Relaxed structures from a DFT study of SiH2CH3 adsorbed on Si-terminated IrSi(011) (axes b < a < c) precovered with 5.1 F per nm²

They can include metastable forms and reference structures, such as a clean host or a free molecule. Learned potentials proposed many of the starting structures, and made any amorphous part.

A slab (CF8H5Ir48Si49), relaxed in rev-vdW-DF2 with the first 48 atoms held:
111
Lattice="13.176 0 0 -5.5698 11.9409 0 0 0 22.5" pbc="T T F"
Si 6.923 2.416 6
Si -0.296 2.818 6
Si 2.237 5.401 6
Si 8.194 5.803 6
Si -2.449 8.386 6
Si 3.507 8.788 6
Si 6.04 11.371 6
Si -1.179 11.774 6
Ir 0.398 0.6 6.788
Ir 4.62 2.107 6.788
Ir 8.888 3.585 6.788
Ir -0.066 5.092 6.788
Ir 4.201 6.571 6.788
Ir 8.423 8.078 6.788
Ir -0.485 9.556 6.788
Ir 3.737 11.063 6.788
Ir 6.696 0.194 7.05
Ir 10.963 1.672 7.05
Ir 2.009 3.179 7.05
Ir 6.277 4.657 7.05
Ir -2.677 6.164 7.05
Ir 1.59 7.643 7.05
Ir 5.812 9.15 7.05
Ir -3.096 10.628 7.05
Si 2.703 0.961 7.837
Si 8.66 1.364 7.837
Si 11.193 3.947 7.837
Si 3.973 4.349 7.837
Si 6.506 6.932 7.837
Si -0.713 7.334 7.837
Si 1.82 9.917 7.837
Si 7.777 10.319 7.837
Si 12.434 0.724 8.916
Si 5.215 1.126 8.916
Si 7.747 3.709 8.916
Si 0.528 4.111 8.916
Si 3.061 6.694 8.916
Si 9.018 7.096 8.916
Si -1.625 9.68 8.916
Si 4.331 10.082 8.916
Ir 10.131 0.415 9.704
Ir 1.222 1.894 9.704
Ir 5.444 3.401 9.704
Ir 9.712 4.879 9.704
Ir 0.758 6.386 9.704
Ir 5.025 7.864 9.704
Ir -3.929 9.371 9.704
Ir 0.339 10.849 9.704
Ir 7.506 1.501 9.879
Ir -1.371 2.962 9.879
Ir 2.817 4.484 9.87
Ir 7.116 5.937 9.875
Ir -1.853 7.479 9.899
Ir 2.418 8.923 9.88
Ir 6.622 10.451 9.867
Ir -2.267 11.907 9.94
Si 3.503 2.276 10.692
Si 9.504 2.647 10.694
Si -1.197 5.261 10.715
Si 4.817 5.622 10.696
Si 7.329 8.225 10.678
Si 2.617 11.226 10.678
Si -4.564 11.6 10.693
Si 0.094 8.633 10.771
Si 0.122 2.093 11.915
Si 6.083 2.465 11.932
Si 8.636 5.069 11.926
Si 1.386 5.471 11.914
Si 3.912 8.026 11.911
Si -3.256 8.447 11.911
Si -0.769 10.993 11.906
Si 5.226 11.45 11.917
Ir 5.95 9.194 12.406
Ir 6.842 0.225 12.478
Ir 10.959 1.838 12.474
Ir 2.165 3.247 12.474
Ir 6.274 4.805 12.466
Ir -2.518 6.236 12.532
Ir 1.58 7.804 12.489
Ir 4.151 1.273 12.684
Ir 8.356 2.822 12.706
Ir -0.535 4.288 12.716
Ir 3.664 5.795 12.707
Ir 7.964 7.271 12.702
Ir 3.306 10.249 12.659
Ir -3.09 10.707 12.724
Ir 7.495 11.785 12.701
Ir -0.973 8.813 13.041
Si 9.049 0.601 13.559
Si 1.84 1.041 13.576
Si 4.365 3.575 13.565
Si 10.347 3.964 13.594
Si -0.261 6.539 13.643
Si 5.664 6.949 13.558
Si 8.061 9.536 13.605
Si 1.1 9.958 13.634
H -1.284 8.463 14.658
Si -2.232 10.022 14.835
F 9.208 0.553 15.158
F 1.695 1.225 15.173
F 4.538 3.518 15.163
F 10.247 4.093 15.194
F 0.015 6.358 15.221
F 5.576 7.109 15.154
F 7.829 9.599 15.202
F 1.241 10.037 15.239
H 4.851 0.018 15.383
H -3.091 9.164 15.696
C -1.367 11.259 15.93
H -2.149 11.837 16.446
H -0.761 10.734 16.684

A slab (F8Ir48Si48), relaxed in rev-vdW-DF2 with the first 48 atoms held:
104
Lattice="13.176 0 0 -5.5698 11.9409 0 0 0 22.5" pbc="T T F"
Si 6.923 2.416 6
Si -0.296 2.818 6
Si 2.237 5.401 6
Si 8.194 5.803 6
Si -2.449 8.386 6
Si 3.507 8.788 6
Si 6.04 11.371 6
Si -1.179 11.774 6
Ir 0.398 0.6 6.788
Ir 4.62 2.107 6.788
Ir 8.888 3.585 6.788
Ir -0.066 5.092 6.788
Ir 4.201 6.571 6.788
Ir 8.423 8.078 6.788
Ir -0.485 9.556 6.788
Ir 3.737 11.063 6.788
Ir 6.696 0.194 7.05
Ir 10.963 1.672 7.05
Ir 2.009 3.179 7.05
Ir 6.277 4.657 7.05
Ir -2.677 6.164 7.05
Ir 1.59 7.643 7.05
Ir 5.812 9.15 7.05
Ir -3.096 10.628 7.05
Si 2.703 0.961 7.837
Si 8.66 1.364 7.837
Si 11.193 3.947 7.837
Si 3.973 4.349 7.837
Si 6.506 6.932 7.837
Si -0.713 7.334 7.837
Si 1.82 9.917 7.837
Si 7.777 10.319 7.837
Si 12.434 0.724 8.916
Si 5.215 1.126 8.916
Si 7.747 3.709 8.916
Si 0.528 4.111 8.916
Si 3.061 6.694 8.916
Si 9.018 7.096 8.916
Si -1.625 9.68 8.916
Si 4.331 10.082 8.916
Ir 10.131 0.415 9.704
Ir 1.222 1.894 9.704
Ir 5.444 3.401 9.704
Ir 9.712 4.879 9.704
Ir 0.758 6.386 9.704
Ir 5.025 7.864 9.704
Ir -3.929 9.371 9.704
Ir 0.339 10.849 9.704
Ir 7.506 1.5 9.879
Ir -1.372 2.959 9.879
Ir 2.82 4.485 9.879
Ir 7.118 5.944 9.879
Ir -1.867 7.471 9.879
Ir 2.432 8.93 9.878
Ir 6.623 10.456 9.879
Ir -2.255 11.914 9.879
Si 3.505 2.267 10.7
Si 9.504 2.642 10.702
Si -1.181 5.252 10.7
Si 4.817 5.627 10.701
Si 7.308 8.238 10.701
Si 0.132 8.613 10.7
Si 2.622 11.222 10.701
Si -4.556 11.599 10.7
Si 0.126 2.086 11.931
Si 6.082 2.488 11.931
Si 8.615 5.071 11.93
Si 1.395 5.473 11.931
Si 3.929 8.057 11.931
Si -3.292 8.458 11.931
Si -0.758 11.042 11.93
Si 5.198 11.444 11.931
Ir 6.849 0.258 12.481
Ir 10.956 1.839 12.482
Ir 2.163 3.243 12.481
Ir 6.27 4.824 12.481
Ir -2.524 6.227 12.481
Ir 1.583 7.809 12.48
Ir 5.966 9.214 12.482
Ir -3.104 10.793 12.478
Ir 4.159 1.306 12.712
Ir 8.356 2.829 12.713
Ir -0.528 4.291 12.712
Ir 3.67 5.814 12.713
Ir 7.961 7.276 12.713
Ir -1.017 8.798 12.711
Ir 3.275 10.262 12.713
Ir 7.472 11.784 12.711
Si 9.049 0.612 13.586
Si 1.858 0.995 13.585
Si 4.363 3.597 13.585
Si 10.347 3.982 13.585
Si -0.324 6.583 13.585
Si 5.66 6.967 13.586
Si 8.165 9.569 13.585
Si 0.974 9.951 13.585
F 9.212 0.587 15.182
F 1.766 1.13 15.181
F 4.525 3.572 15.182
F 10.254 4.119 15.182
F -0.161 6.558 15.182
F 5.568 7.104 15.183
F 8.328 9.544 15.182
F 0.881 10.087 15.182
